DFT results

At the r²SCAN level, Ba<sub>4</sub>BiAsO<sub>8</sub> (Cmmm) (+1.5% strain along the [100] axis, no transverse cell relaxation) shows a strain energy per atom of 1.923 meV atom⁻¹ and a tension-positive uniaxial stress of 2.419 GPa. According to r²SCAN, Mg<sub>2</sub>Zn<sub>2</sub>S<sub>3</sub>Se (Pm) (-0.8% [010] uniaxial strain) has a strain energy per atom of 0.318 meV atom⁻¹ and a tension-positive uniaxial stress of -0.584 GPa. According to DFT-LDA, MgCdHg<sub>2</sub>Se<sub>4</sub> (I-42m) (+1.6% [100] uniaxial strain) has a strain energy per atom of 0.432 meV atom⁻¹ and a tension-positive uniaxial stress of 0.333 GPa. According to PET-MAD-S 1.6 (machine-learned potential), BaLa<sub>2</sub>Se<sub>3</sub> (P-3m1) ([11-20]–[0001] shear strain: +1.2%) has a strain energy per atom of 0.670 meV atom⁻¹ and a τ<sub>shear</sub> of 0.558 GPa. At the HISS+SOC level, Pb<sub>4</sub>Se<sub>2</sub>STe (Cm) (+1% [001] uniaxial strain) shows a strain energy per atom of 0.233 meV atom⁻¹ and a tension-positive uniaxial stress of -0.230 GPa. According to HSE, GeSi<sub>6</sub>C (R3m) (+1.6% [1-100] uniaxial strain) has a strain energy per atom of 2.389 meV atom⁻¹ and a tension-positive uniaxial stress of 2.673 GPa. At the PET-OMat-S (machine-learned potential) level, InGa<sub>3</sub>AlSb<sub>5</sub> (R3m) (+1% isotropic strain within the (0001) plane) shows a strain energy per atom of 1.765 meV atom⁻¹ and a half-trace of the in-plane stress tensor (compression negative) of 0.884 GPa. At the MEAM (force field) level, PtNi (R-3m) (-0.5% isotropic strain within the (11-20) plane) shows a strain energy per atom of 0.696 meV atom⁻¹ and a half-trace of the in-plane stress tensor (compression negative) of -1.694 GPa.